Compound	Symmetry	System	Theory	Remark	Result	lab value
Sc5SeS5	C2/m	-	r²SCAN+rVV10	-	density 3.61 g/cm³; energy above competing phases 43 meV/atom; cohesive energy 5.70 eV/atom; states at Fermi level 0.36 per eV per atom	-
Li₂HfVO₄	I4̄m2	-	r²SCAN+U	-	bulk modulus 137 GPa	-
K₂Ir₂Pt₂GaAs₃	C2	-	r2SCAN meta-GGA	-	volume 22 Å³/atom	-
LiBaMgAlSiN₄(120)	P4₂	-	r²SCAN+rVV10	may be polar	surface energy 1.3 J/m2	-
Zr₂TlC(101̄1)	P6₃/mmc	-	r2SCAN meta-GGA	-	surface energy 1.8 J/m2	-
SmFe₂Si₂	I4/mmm	-	r2SCAN meta-GGA	4f levels left out	computed band gap 0.0 eV	-
ThPd₃Be₂	P6/mmm	-	r2SCAN meta-GGA	the magnetic order is undecided	magnetic moment 0.1 μB/atom	-
V₂Mo₂O₁₁	P2₁/m	-	r2SCAN meta-GGA	-	volume 13 Å³/atom	-
Ga₃AlO₆	R3̄	-	r2SCAN meta-GGA	-	depth of the self-trapped hole's level 2.06 eV; hole self-trapping energy 0.72 eV	-
W₂CoIr₃	P2₁/m	-	r2SCAN meta-GGA	-	volume 14 Å³/atom	-
La₅Mo₂O₁₂	C2	-	r²SCAN+U	-	shear modulus 51 GPa; Young's modulus 135 GPa	-
hexagonal WSi₂(101̄2)	-	-	r²SCAN+rVV10	-	work function 4.8 eV	WSi2 (I4/mmm): work function 4.7 eV (300 K)
BiCu16Zn7AlGe7S32	P-42m	-	B3LYP	-	volume 20 Å³/atom	-
NaAgSc₂O₄	P3̄m1	-	r²SCAN+rVV10	-	density-of-states mass of the electrons 3.70 mₑ; density-of-states mass of the holes 16.00 mₑ; electrons' least distance to the next band, among the states near their edge 1.09 eV; electron mass in the lightest direction 2.87 mₑ; electron mass in the heaviest direction 5.19 mₑ; distance from the electrons' edge to the other spin's 0.00 eV	-
Lu₃AlC₃	Pnma	-	r2SCAN meta-GGA	-	volume 14 Å³/atom	-
Rb2Ra2Mn3TeO12	P-3m1	-	r²SCAN+U	-	flatness of the equilibrium shape 1	-
Zr5Pd6Sn9	P2221	-	r2SCAN meta-GGA	-	energy above competing phases 32 meV/atom; states at Fermi level 0.10 per eV per atom	-
Li₂MgSiTe₄	Pc	-	r2SCAN meta-GGA	-	density 3.87 g/cm³; energy above competing phases 1 meV/atom; cohesive energy 3.08 eV/atom	-
zircon-type ScVO₄(100)	-	-	r2SCAN meta-GGA	-	surface energy 0.6 J/m2	-
Al₅As₃S₃	Pmc2₁	Ge replacing As	the study of a defect (r²SCAN+rVV10, along one configuration coordinate)	-	room-temperature width of the acceptor's emission band 0.31 eV; defect's Huang-Rhys factor 7.1	-
Al₂Ge₅O₁₃	P1̄	-	a fit to the RPA's screening (on r²SCAN's bands)	-	inverse range of the screening 1.50 Å⁻¹	-
GdCuO₂	R3̄m	-	r2SCAN meta-GGA	-	density 6.56 g/cm³; energy above competing phases 22 meV/atom; cohesive energy 5.90 eV/atom	-
Th₂CN(101̄7)	R3̄m	-	r²SCAN+rVV10	-	surface energy 1.4 J/m2	-
Mo₆Ni₁₆As₇	Fm3̄m	-	r2SCAN meta-GGA	-	volume 12 Å³/atom	-
Gd₁₅MgTi₁₅SiO₄₈	P1	-	r²SCAN+U	-	bulk modulus 184 GPa	-
ScP₂O₂N₃	P2₁/c	-	r2SCAN meta-GGA	-	density 3.54 g/cm³; energy above competing phases -12 meV/atom; cohesive energy 5.62 eV/atom	-
BaSrC4	C2	-	r2SCAN meta-GGA	-	density 3.56 g/cm³; energy above competing phases 46 meV/atom; cohesive energy 5.82 eV/atom	-
Ba2SrIn2O6	C2/c	(010) surface	r2SCAN meta-GGA	-	ionization potential 3.6 eV	-
RbHf₄Zr₂TiN₈	R3̄m	-	r2SCAN meta-GGA	-	computed band gap 0.0 eV	-
ZnTa₃Te₆(0001)	P6₃22	-	r2SCAN meta-GGA	-	surface energy 0.2 J/m2	-
Ba₃Sr₉Bi₄Br₁₂	Pmmm	-	HSE06 hybrid DFT	-	volume 41 Å³/atom	-
Ga₂AsTe	P3̄m1	-	r²SCAN+rVV10	-	formation energy -0.4 eV/atom	-